otherwise hydrogen-terminated 4H-SiC(000-1) surface, reaction H(g) + F* → HF(g) (abstraction by a radical) at a surface C atom, with H bound to one C next to the site, in a cell of 0.98 nm² by r2SCAN+rVV10 => TS bond length of the new H-F bond 1.38 angstrom, TS bond length of the scissile C-F bond 1.68 angstrom, lower bound on the magnitude of the unstable-mode frequency at the transition state 1124 cm^-1
otherwise clean Si(001)-2×1, with its top layer of Ge, reaction AsH* → As* + H* (decomposition of an adsorbed fragment; the group's H moves to a surface Ge atom that is two bonds from its site) bridging the two atoms of one dimer (Ge and Ge), in-plane supercell area of 2.36 nm² by rev-vdW-DF2//r2SCAN+rVV10 (remark: not checked against measurements) => reaction energy 0.15 eV
an SnS-type monolayer of GeS, at -1% biaxial strain, uniform polarization reversal at fixed lattice, at the transition state by r2SCAN+rVV10 (remark: not checked against measurements) => minimum Ge–S distance for 5-fold coordinated Ge 2.33 angstrom, longest Ge–S bond length (5-fold coordinated Ge) 3.34 angstrom
(32-52) twin interface in hcp Ru by DFT (r2SCAN) => minimum Ru–Ru separation 2.34 angstrom
wurtzite ZnO [P63mc], S on O's site, neutral, 1e20 defects/cm³ by HSE06 (partly with r2SCAN force constants) + T-matrix and Boltzmann transport (remark: the same calculation in r2SCAN missed its lab check; the longest shear waves are probably too slow) => mean defect scattering rate of 0.5 THz phonons 0.0076 ns⁻¹, mean defect scattering rate of 1 THz phonons 0.13 ns⁻¹
one Zn atom on free-standing monolayer 1H-WS2 with a vacancy of one W and all its six S neighbours, where it lands, in a periodic sheet of 74 atoms by HSE06+rVV10 on r2SCAN+rVV10 geometries => highest occupied molecular orbital (HOMO) energy with respect to the vacuum on the atom's side of the sheet -5.99 eV, lowest unoccupied molecular orbital (LUMO) energy with respect to the vacuum on the atom's side of the sheet -5.63 eV
diamond cubic Si [Fd-3m], Al on Si's site next to Al on Si's site, charge -1, spin 1/2, about D3d symmetry, nucleus: Si with 4 Si at 2.35 to 2.36 Å, 3.74 Å from the atom with the most spin, mean of 6 alike by PBEsol on HSE06 geometries (remark: the isotropic part lacks core polarization) => A_iso(²⁹Si) -14.6 MHz, axial spin-dipolar term b of the ²⁹Si A-tensor (A∥ = a_iso + 2b) -3.59 MHz
water-induced Y–O bond scission in aqueous Y(OH)F(H2O)-OY(OH)2(H2O) (a molecular model of Y2O3), hydrolysis in pure water, 3 additional explicit water molecules by ωB97M-V/SMD//B3LYP-D4 (remark: this method missed its lab check; includes the metal's uptake of water; the metal may hold too few waters; forms with a further bridge, which can be much lower, were left out) => complexation free energy at 25 °C (reactant complex minus separated reactants) -77.2 kJ/mol, ΔGTS relative to the free reactants for Y–O bond scission at 25 °C -29.1 kJ/mol, ΔG of the product complex vs. separated reactants (25 °C) -43.8 kJ/mol
amorphous In-Ga oxide (In:Ga = 1:1), H atom (neighbours Ga at 1.60 Å (which has 3 O), In at 1.92 Å (5 O); nearest O at 2.37 and 2.51 Å) at interstitial H (charge -1; as H on metal; nearest metals Ga at 1.6 Å, In at 1.9 Å, Ga at 2.7 Å, In at 2.9 Å and Ga at 3.0 Å) by LAK on r2SCAN geometries (remark: such values missed their lab check, which had only other elements; a learned potential made the glass; usually not the lowest form at this charge) => quadrupolar coupling C_Q(²H) 0.105 MHz, asymmetry parameter η of the electric field gradient tensor 0.04
third transition state in the aqueous cleavage of the Si-O bond of Si(OSiH3)2(NH2)-OSiH3 (a cluster model of silicon oxynitride) by HF2⁻, 3 further explicit waters, etchant at 1 mol/L, associative path; at this point: Si-O breaks by B3LYP-D4/C-PCM => d(Si–O) for the bond to the leaving group 2.873 angstrom, magnitude of the imaginary frequency ν‡ 86 cm^-1
amorphous Ga-Zn oxide (Ga:Zn = 5:1), Ga atom (neighbours O at 1.82, 1.84, 1.84 and 1.85 Å; nearest metal Ga at 2.80 Å; 4.08 Å from the defect) at an O vacancy (charge +1; the missing O was bonded to 3 Ga and 1 Zn; nearest metals Ga at 1.6 Å, Zn at 2.2 Å, Ga at 2.5 Å, Ga at 2.5 Å and Ga at 3.2 Å) by LAK on r2SCAN geometries (remark: a learned potential made the glass; this form is never the stable one in HSE06) => s-orbital spin population in the atom's PAW sphere 0.007 electrons, p-electron spin moment of the atom within its PAW sphere 0.007 electrons, d-projected spin population within the atomic PAW sphere 0.000 electrons
amorphous In-Zn-O with In:Zn = 1:1, O atom (bonded to 3 In and 1 Zn; 3.08 Å from the defect) at interstitial H (charge +1; as a hydroxyl; nearest metals In at 2.6 Å, Zn at 2.6 Å, In at 2.7 Å, In at 2.9 Å and In at 3.0 Å) by DFT (r2SCAN) (remark: such values missed their lab check; a learned potential made the glass; includes a lasting rearrangement of the glass) => nuclear quadrupole coupling constant C_Q of ¹⁷O 2.95 MHz, asymmetry parameter η of the electric field gradient tensor 0.39
a-InGaZnO (In:Ga:Zn = 2:2:1), O atom (bonded to 1 In, 1 Ga and 2 Zn at 1.85 to 2.21 Å), quenched structure 3, no defects by HSE06 on r2SCAN geometries (remark: such values missed their lab check; a learned potential made the glass) => nuclear quadrupole coupling constant C_Q of ¹⁷O -2.11 MHz
P-4m2 phase of Si3Ge with aluminum substituted for 6.25% of its germanium atoms (7.5×10²⁰ dopants per cm³), neutral dopants arranged periodically in an ordered alloy, fixed undoped r2SCAN cell, without spin-orbit interaction by LAK on r2SCAN geometries (remark: the same calculation in HSE06 missed its lab check) => optical hole mass with EF shifted rigidly in the undoped host bands to give the same hole count 0.359 m₀, unscreened free-carrier plasma energy from rigid emptying of the undoped host's valence bands to the same hole concentration 1.70 eV
cobalt disilicide (CoSi2) [Fm-3m, No. 225], isolated 3.07 nm thick (111) slab, slab of 30 atomic layers cleaved to leave Si 0.77 Å above the underlying Co plane on each face, upper face carrying an ordered array of 8.2 F adatoms per nm² by PBEsol on rescaled r2SCAN geometries => Fermi-level DOS normalized per conductor atom 0.368 states/(eV atom)
amorphous Si3N4 with surface densities of 4.3 NH2 and 4.3 NH per nm², reaction [C7H5O2]* + HfCl4 → Cl* + [C7H5O2]HfCl3 at a full inhibitor layer of benzoic acid (bound by PhCOOH + NH2* → C7H5O2* + NH3; 4.3 per nm²), less one molecule per cell,, A = 1.16 nm² per cell by rev-vdW-DF2//r2SCAN+rVV10 (remark: not checked against measurements; its edge-sharing tetrahedra may be unusually reactive; one patch of a glass that a learned potential made; the slab has a lower form) => TS energy relative to separated reactants 1.41 eV, barrier height measured from the adsorbed state 1.92 eV, reaction energy from the separated reactants to the adsorbed products 0.22 eV, ΔE, separated reactants → separated products 0.27 eV